First-principles data

compound, system, method, remark, "p-type SBH, E_F − E_VBM(oxide) [eV]"
a stack of amorphous Al2O3 between Mo(110) electrodes, interface 1, LAK, one small model of the interface; the same calculation in HSE06 failed its lab check on electron barriers, 2.86
a stack of amorphous ZrO2 between Pt(111) electrodes, interface 1, HSE06 hybrid DFT, one small model of the interface; run without spin; this method failed its lab check on electron barriers, 2.14
TaN(001)/a-HfO2/TaN(001) stack, interface 1, HSE06 hybrid DFT, one small model of the interface; this method failed its lab check on electron barriers, 4.27
W(110)/a-SiO2/W(110) sandwich structure with 1.8 additional oxygen atoms per square nanometre, interface 2, DFT (PBEsol), one small model of the interface; the same calculation in HSE06 failed its lab check on electron barriers, 3.44
stack of monoclinic HfO2(010) between TiN(001) electrodes with 7.5 more O per nm², interface 1, LAK, one small model of the interface; the same calculation in HSE06 failed its lab check on electron barriers, 2.76
Ti3AlC(001)/a-HfO2/Ti3AlC(001) stack, interface 1, DFT (PBEsol), one small model of the interface; the same calculation in HSE06 failed its lab check on electron barriers, 3.14
TaN(001)/a-Al2O3/TaN(001) stack, interface 2, DFT (PBEsol), one small model of the interface; the same calculation in HSE06 failed its lab check on electron barriers, 3.31
a-Al2O3 sandwiched between two Pt(111) electrodes, interface 2, HSE06 hybrid DFT, one small model of the interface; run without spin; this method failed its lab check on electron barriers, 2.93